Compound	Symmetry	System	Functional	Remark	Result
orthorhombic Fe₄Co₂PtNi	Amm2	[100] axis strained uniaxially by -3.6%	DFT-PBEsol	-	D(E) averaged from about 0.2 eV below to about 0.2 eV above E_F 0.797 states/eV per atom; spin polarisation near the Fermi level -55.29 %; maximum local spin moment 2.664 μ_B; uniaxial stress (tension positive) -7.656 GPa
monoclinic Ti₅CN₄	C2/m	[001], [010] shear strain component = +2.25%	DFT-PBEsol	-	D(E) averaged from about 0.2 eV below to about 0.2 eV above E_F 0.349 states/eV per atom; E_strained − E_unstrained 3.350 meV atom⁻¹; shear component of the stress tensor 5.081 GPa
pyrite-type platinum diphosphide	-	biaxially strained by +3% in the (001) plane, cell otherwise fixed	DFT-PBEsol	-	electron effective mass m* 0.20 m_0
YSbTe₂Se	-	2D sheet	r2SCAN+D3(BJ)-ATM	doubtful	conduction band minimum below the vacuum level 4.84 eV
monoclinic AuCu₂AsSe₃S	Cm	-	DFT-PBE	-	shortest S–neighbor distance in the first coordination shell 2.281 Å; maximum distance from S to its first-shell neighbors 2.485 Å
A7 elemental antimony	-	+1% uniaxial deformation along [11-20], cell otherwise fixed	PET-MAD-S 1.6 (machine-learned potential)	-	E_strained − E_unstrained 0.796 meV atom⁻¹; uniaxial stress (tension positive) 0.799 GPa
TiNbO4	Cmmm	-	DFT-PBEsol	-	D(E) averaged from about 0.2 eV below to about 0.2 eV above E_F 0.580 states/eV per atom
TiPtSi	F-43m	at 16 GPa	DFT-PBE	-	calculated band gap 0.92 eV